DFT results

LDA run on In3 N1 P2(11-20) (space group #156), 3.9 Å film finished: electron affinity χ = 4.09 eV
HSE06 run on ordered Hf0.5Ti0.5O2(100) (space group #51), 3.9 Å film finished: electron affinity χ = 3.78 eV